DFT results

| crystal | symmetry | method | remark | electron band mass [m_0] |
|---|---|---|---|---|
| BaSr2CdTe4 | Cmmm | r²SCAN | - | 0.19 |
| Hg<sub>2</sub>S<sub>5</sub>SeZn<sub>4</sub> | R3m, no. 160 | LDA | - | 0.08 |
| BaO<sub>6</sub>Sr<sub>2</sub>W | C2/m, no. 12 | mTASK | doubtful | 1.24 |
| NaPt2Se3 | R-3m | EV93 | - | 0.35 |